DFT results

r²SCAN run on low-density a-InGaZnO4 (ρ = 5.53 g/cm³), O atom (bonded to 3 Ga and 1 Zn; 3.28 Å from the defect) at interstitial H (charge -1; as a hydroxyl; nearest metals In at 2.5 Å, In at 2.7 Å, Ga at 2.9 Å, In at 3.0 Å and Ga at 3.0 Å) (remark: not checked against measurements; a learned potential made the glass; it may ionize in a larger cell; metals trap two of the electrons, and in HSE06 such forms are almost never as stable as charge +1; without the cell's charged background, about 0.2 eV higher per unit of positive charge; with the core hole its sign may differ) finished: initial-state O 1s binding-energy shift (relative to its element's mean in the defect-free film) = -0.59 eV, initial-state O 1s binding-energy shift (relative to the same atom without the defect) = 0.05 eV